Calculated properties

[r2SCAN+rVV10] N/graphene (single atom, free-standing sheet, C₆-ring vacancy with its 6 edge atoms replaced by O), at the TS for diffusion through the layer (remark: bonds of the sheet break open): guest harmonic frequency ω (highest mode, sheet held rigid) = 1224 cm^-1, harmonic frequency of the adsorbate's 2nd highest mode (frozen substrate) = 748 cm^-1, 3rd highest harmonic vibrational frequency of the guest (sheet fixed) = 340 cm^-1